gas-phase formation of Ta(SiCl$_3$)F$_4$ and HF from TaF$_5$ and SiHCl$_3$ by silylation by PBE0-D3(BJ)//ωB97X-D3(BJ) (remark: not checked against measurements) → reaction enthalpy at 298 K 164.9 kJ/mol
the gas-phase reaction HF + Si(NH2)3 → H + SiF(NH2)3, second reactant: a molecular model of a K centre, which is a threefold Si with an unpaired electron; surface modeled: silicon nitride by r2SCAN-D4//ωB97X-D3(BJ) (remark: not checked against measurements) → reaction enthalpy at 298 K -115.3 kJ/mol
the gas-phase reaction SnH3(vinyl) → SnH4 + C2H2 by r2SCAN-D4//PBE0-D3(BJ) (remark: not checked against measurements) → reaction enthalpy at 298 K 162.0 kJ/mol
the gas-phase protolysis MoO2Cl2 + H2O2 → MoO2(OOH)Cl + HCl by r2SCAN-D4//ωB97X-D3(BJ) (remark: the same calculation in ωB97M-V missed its lab check on transition metals' reaction enthalpies) → reaction enthalpy at 298 K 4.0 kJ/mol